Computed values

crystal	case	functional	remark	result
bare W(110)	inhibitor layer of benzoic acid (bound by PhCOOH → C7H5O2* + ½ H2), 1.48 nm² cell, 0.7 molecules per nm²	r²SCAN+rVV10	-	mean length of the O-W bonds to the surface 2.03 Å; mean length of the C-W bonds to the surface 2.46 Å; mean Bader charge of a molecule's largest adsorbed fragment -2.16 e; change in the cell's dipole moment from the uninhibited surface (positive if its positive end points outward) 0.35 e Å
amorphous WO3 with 4.1 OH per nm² (a model of tungsten's native oxide)	full inhibitor layer of butylphosphonic acid (bound by BuPO3H2 + OH* → PC4H10O3* + H2O), 1.46 nm² cell, 1.4 molecules per nm²	r²SCAN+rVV10	one more molecule would fit; one patch of a glass that a learned potential made	mean length of the O-W bonds to the surface 1.94 Å; mean Bader charge of a molecule's largest adsorbed fragment -0.55 e; change in the cell's dipole moment from the uninhibited surface (positive if its positive end points outward) 0.42 e Å